Calculated properties

Calculations on BLiTe2 in #122 with HSE06 yield a calculated band gap of 1.85 eV.

Calculations on F6KO5Ta3 in #174 with HSE06 yield a calculated band gap of 5.55 eV.